ZnTe, doped with 10^19.45 cm⁻³ As, grown at 1000 °C with anion share 0.15; VASP (PBEsol with hybrid band edges); log10 of the hole concentration in cm⁻³: 19.40; acceptor level measured from the valence-band edge: 0.0495 eV; compensating charge density (log10 of the value in cm⁻³): 18.51; supersaturation Δμ: -0.0936 eV
4H-SiC, doped with 10^18.3 cm⁻³ Al, grown at 1350 °C with anion share 1 and 10^−1 bar of hydrogen; HSE06 defect energies in mass action (remark: hydrogen from H2 or its compound with the anion, whichever gives it the lower chemical potential); log10 of the hole concentration in cm⁻³: 17.26; compensating charge density (log10 of the value in cm⁻³): 13.05; base-10 logarithm of the equilibrium solubility in cm⁻³: 18.95; supersaturation Δμ: -0.399 eV
MoS2, doped with 10^19.42 cm⁻³ Nb, grown at 1100 °C with anion share 1; VASP (PBEsol with hybrid band edges); log10 of the hole concentration in cm⁻³: 18.22; acceptor level measured from the valence-band edge: 0.177 eV; base-10 logarithm of the equilibrium solubility in cm⁻³: 20.48; supersaturation Δμ: -0.697 eV
crystal of WS2 grown at anion share 1 and a temperature of 800 °C, with niobium doping of 10^19.7 per cm³; VASP (PBEsol with hybrid band edges); log10 of the hole concentration in cm⁻³: 18.52; acceptor level measured from the valence-band edge: 0.186 eV; base-10 logarithm of the equilibrium solubility in cm⁻³: 20.35; supersaturation Δμ: -0.343 eV
GaSb grown in a hydrogen ambient (10^−1 bar, 700 °C, anion share 1) with Zn at a doping level of 10^20.6 cm⁻³ and given a post-growth anneal at 400 °C; VASP (PBEsol); log10 of the hole concentration in cm⁻³: 20.60; base-10 logarithm of the equilibrium solubility in cm⁻³: 20.81
crystal of ZnTe grown at anion share 0.6 and a temperature of 1000 °C, with phosphorus doping of 10^19.8 per cm³; VASP (PBEsol with hybrid band edges); log10 of the hole concentration in cm⁻³: 19.79; acceptor level measured from the valence-band edge: 0.0447 eV; compensating charge density (log10 of the value in cm⁻³): 18; supersaturation Δμ: 0.378 eV
BAs grown in a hydrogen ambient (10^−1 bar, 900 °C, anion share 0.5) with Be at a doping level of 10^19 cm⁻³ and given a post-growth anneal at 700 °C; VASP (PBEsol); log10 of the hole concentration in cm⁻³: 19.00; acceptor level measured from the valence-band edge: 0.0454 eV; base-10 logarithm of the equilibrium solubility in cm⁻³: 19.87; supersaturation Δμ: -0.384 eV
crystal of InSe grown at anion share 1 and a temperature of 370 °C, with zinc doping of 10^16.2 per cm³; our DFT code (r²SCAN); log10 of the hole concentration in cm⁻³: 16.16; acceptor level measured from the valence-band edge: 0.0880 eV; supersaturation Δμ: 0.112 eV
nitrogen-doped ZnSe containing 50 mol% ZnTe, with a dopant concentration of 10^18 cm⁻³, grown at 600 °C and anion share 0; VASP (PBEsol); log10 of the hole concentration in cm⁻³: 17.82; acceptor level measured from the valence-band edge: 0.0633 eV; supersaturation Δμ: 0.147 eV
Ge grown at 900 °C and doped with Ga to 10^18.5 cm⁻³; our DFT code (r²SCAN); log10 of the hole concentration in cm⁻³: 18.56; acceptor level measured from the valence-band edge: 0.00847 eV; base-10 logarithm of the equilibrium solubility in cm⁻³: 20.94
crystal of BP grown at anion share 0.6 and a temperature of 1100 °C, with beryllium doping of 10^18.43 per cm³; VASP (PBEsol with hybrid band edges); log10 of the hole concentration in cm⁻³: 18.16; base-10 logarithm of the equilibrium solubility in cm⁻³: 18.78; supersaturation Δμ: -0.185 eV
GaSb incorporating 15% GaAs and 10^20.28 zinc atoms per cm³, grown at 700 °C with anion share 0.85 under a hydrogen pressure of 10^−0.5 bar and subsequently heat-treated at 550 °C; VASP (PBEsol with hybrid band edges); log10 of the hole concentration in cm⁻³: 20.28; compensating charge density (log10 of the value in cm⁻³): 18.22; base-10 logarithm of the equilibrium solubility in cm⁻³: 20.41; supersaturation Δμ: -0.0801 eV